Computed values

r2SCAN predicts that a hydrogen interstitial defect in dititanium nitride [P42/mnm, tetragonal] (ground-state configuration, H adjacent to 4 Ti) has a minimum H-Ti distance of 1.95 Å and a d(H–nearest ideal Ti site) of 1.93 Å.